Calculated properties

1. bare Ru(0001) versus amorphous Ta2O5 with 4.7 OH per nm², initial uptake of bis(ethylcyclopentadienyl)ruthenium after the inhibitor (dimethylamino)trimethylsilane (100 Pa; a full layer wherever it stays), precursor at 10 Pa: transition-state theory on r2SCAN+rVV10 (no better than guessing on published processes) (remark: this method missed its lab check on sticking probabilities; first steps on ideal surfaces, not a film's selectivity; one patch of a glass that a learned potential made; the slab has a lower form; this approach missed its lab check on selectivity; uptake on Ru(0001) is rough) log10 of the uptake selectivity for Ru(0001) over Ta2O5 (ratio of rates) at 150 °C 70.0